| Formula | System | Method | Remark | Result |
|---|---|---|---|---|
| clean Si(001)-2×1, with one Sb atom just under the site | reaction SiH3CH3(g) → SiH2CH3* + H* (dissociative adsorption) at the two atoms of one dimer (bare Si and bare Si), 2.36 nm² cell | transition-state theory on rev-vdW-DF2//r2SCAN+rVV10 | r2SCAN+rVV10 missed its lab check on barriers | log10 of the reaction rate per free site in s⁻¹ from the gas at 1 Torr and 400 °C 1.6; log10 of the reaction rate per free site in s⁻¹ from the gas at 1 Torr and 600 °C 1.7; log10 of the reaction rate per free site in s⁻¹ from the gas at 1 Torr and 800 °C 1.8; log10 of the reaction rate per free site in s⁻¹ from the gas at 1 Torr and 1000 °C 1.8; log10 of the rate constant in s⁻¹ from the adsorbed state at 400 °C 9.3; log10 of the rate constant in s⁻¹ from the adsorbed state at 600 °C 9.9 |
| (101) surface of α-cristobalite SiO2 with 4.9 F/nm² | etch step (*O)SiF3 + CH3F(g) → *OCH3 + SiF4(g) (CH3F breaking the last Si-O back bond; once the site has reacted with 2 HF), cell area 1.63 nm² | transition-state theory on ωB97M-V//r2SCAN+rVV10 | r2SCAN+rVV10 missed its lab check on barriers | log10 of the reaction rate per free site (s⁻¹) from the gas at 1 Torr and 25 °C -41.1; log10 of the reaction rate per free site (s⁻¹) from the gas at 1 Torr and 250 °C -22.9; log10 of the reaction rate per free site (s⁻¹) from the gas at 1 Torr and 600 °C -13.0; log10 of the rate constant (s⁻¹) from the adsorbed state at 25 °C -36.9; log10 of the rate constant (s⁻¹) from the adsorbed state at 250 °C -16.2; log10 of the rate constant (s⁻¹) from the adsorbed state at 600 °C -5.1 |
| dimer-reconstructed Si(100)-(2×1) surface with each dimer atom capped by one H | etch step (*Si)2(*SiH)SiH + NH3(g) → (*Si)(*SiH)SiH(NH2) + *SiH (NH3 breaking the Si-Si back bond), cell area 1.18 nm² | transition-state theory on rev-vdW-DF2//r2SCAN+rVV10 | r2SCAN+rVV10 missed its lab check on barriers; a higher saddle may lie on the way | log10 of the reaction rate per free site (s⁻¹) from the gas at 1 Torr and 25 °C -16.6; log10 of the reaction rate per free site (s⁻¹) from the gas at 1 Torr and 250 °C -8.5; log10 of the reaction rate per free site (s⁻¹) from the gas at 1 Torr and 600 °C -4.0; log10 of the rate constant (s⁻¹) from the adsorbed state at 25 °C -10.4; log10 of the rate constant (s⁻¹) from the adsorbed state at 250 °C -1.1 |
| OH/H-terminated Si0.5Ge0.5(100) (OH on Si and H on Ge in each dimer, alternating sides of the row) | etch step (*Ge)(*GeH)(*Si)Si(OH) + H2O(g) → (*Ge)(*Si)Si(OH)2 + *GeH2 (H2O breaking the Si-Ge dimer bond), Si site with initial bond lengths Si–O 1.66 Å, Si–Si 2.36 Å, Si–Ge 2.40 and 2.46 Å, cleavage of the 2.46 Å bond, 1.22 nm² surface cell | transition-state theory on r2SCAN+rVV10 | this method missed its lab check on barriers; one random arrangement of the alloy | log10 of the reaction rate per free site in s⁻¹ from the gas phase at 1 Torr and 250 °C -4.6; log10 of the reaction rate per free site in s⁻¹ from the gas phase at 1 Torr and 600 °C -1.7; log10 of the rate constant in s⁻¹ for reaction from the adsorbed state at 25 °C -10.3; log10 of the rate constant in s⁻¹ for reaction from the adsorbed state at 250 °C -0.7; log10 of the rate constant in s⁻¹ for reaction from the adsorbed state at 600 °C 4.4 |